First-principles data

* LuPtIn [P-62m]: r2SCAN D_calc 12.93 g/cm^3, energy relative to competing phases -59 meV per atom, cohesive energy 5.22 eV atom⁻¹, Fermi-level density of states 0.67 per eV per atom
* solid solution of 25 mol% CdTe in ZnTe, Li-doped at a level of 10^20.6 cm⁻³, grown under hydrogen (10^0 bar, 1000 °C, anion share 1) and thermally annealed at 600 °C: VASP (PBEsol) log10 of the hole concentration in cm⁻³ 20.20, acceptor ionisation energy 0.0459 eV, log10 of the compensating charge density in cm⁻³ 19.72, log10 concentration at the solubility limit (at./cm³) 21.21, dopant chemical potential relative to saturation -0.113 eV